At the PBEsol ΔSCF on r2SCAN+rVV10 geometries level, a surface O atom (bonded to 2 Hf, and to Al of the adsorbate; 0.1 Å below the adsorbate-free surface's top heavy atom; one of 2 alike) beside intact adsorbed AlCl3 on clean monoclinic HfO2(001) surface (surface concentration Γ = 0.95 nm⁻²) (remark: its lab check passed, but had no case like this; the surface is metastable, as it has a lower form; at best metastable, as a reacted form is lower) shows an O 1s binding energy (referenced to the vacuum level of the adsorbate-free surface, calibrated to one measured line) of 535.93 eV and an O 1s binding energy shift relative to the substrate peak of -0.25 eV. According to r2SCAN ΔSCF on r2SCAN+rVV10 geometries, a surface O atom (bonded to H and Si, and to Ga of the adsorbate; donating an H bond to O; 0.1 Å below the adsorbate-free surface's top heavy atom) beside the adsorbed product of the step O-GaCl2* + H → O-GaCl* + HCl (earlier: GaCl3 monomer binds at O-H and loses Cl as HCl) on α-cristobalite SiO2(101) surface with 4.9 single silanol groups per nm² (surface concentration Γ = 0.61 nm⁻²) (remark: its lab check passed, but had no case like this; the product may have lower forms) has an O 1s binding energy (referenced to the vacuum level of the adsorbate-free surface, calibrated to one measured line) of 539.44 eV, an O 1s binding energy shift relative to the substrate peak of 1.46 eV, an initial-state component of the O 1s binding energy shift with respect to the substrate line of 1.43 eV and a relaxation contribution to the O 1s chemical shift with respect to the substrate peak of 0.03 eV. At the r2SCAN ΔSCF on r2SCAN+rVV10 geometries level, a surface O atom (bonded to Zn, and to C of the adsorbate; accepting an H bond from O; 0.6 Å above the adsorbate-free surface's top heavy atom) beside intact adsorbed acetylacetone (enol) on (0001) face of wurtzite-structure ZnO after hydroxylation, carrying 5.6 OH bridges per nm² (surface concentration Γ = 0.92 nm⁻²) (remark: the slab has an unscreened polarization field; the slab's own field lowers the top's lines by roughly 0.2 eV against the substrate's; at best metastable, as a reacted form is lower; a bond of the surface opens) shows an O 1s binding energy (referenced to the vacuum level of the adsorbate-free surface, calibrated to one measured line) of 534.14 eV, an O 1s binding energy shift relative to the substrate peak of 0.86 eV and an initial-state component of the O 1s binding energy shift with respect to the substrate line of -0.15 eV. At the PBEsol ΔSCF on r2SCAN+rVV10 geometries level, an O atom (bonded to H and C, and to Al of the surface) of intact adsorbed MeOH on pristine surface of amorphous Al2O3 (surface concentration Γ = 0.90 nm⁻²) (remark: one small patch, and a learned potential made the glass; at best metastable, as a reacted form is lower) shows an O 1s binding energy (referenced to the vacuum level of the adsorbate-free surface, calibrated to one measured line) of 540.97 eV and an O 1s binding energy shift relative to the substrate peak of 4.08 eV. According to r2SCAN ΔSCF on r2SCAN+rVV10 geometries, a surface O atom (bonded to 2 Zr, and to Hf of the adsorbate; 0.7 Å below the adsorbate-free surface's top heavy atom) beside the adsorbed product of the step O-Hf(NEtMe)3* + H2O → O-Hf(NEtMe)2(OH)* + HNEtMe (earlier: Hf(NEtMe)4 binds at O-H and loses NEtMe as HNEtMe) on hydroxylated (001) face of monoclinic-phase ZrO2 bearing 7.5 bridging OH groups per square nanometer (surface concentration Γ = 0.93 nm⁻²) (remark: its lab check passed, but had no case like this; the product may have lower forms) has an O 1s binding energy (referenced to the vacuum level of the adsorbate-free surface, calibrated to one measured line) of 534.59 eV, an O 1s binding energy shift relative to the substrate peak of -0.43 eV, an initial-state component of the O 1s binding energy shift with respect to the substrate line of -0.52 eV and a relaxation contribution to the O 1s chemical shift with respect to the substrate peak of 0.09 eV.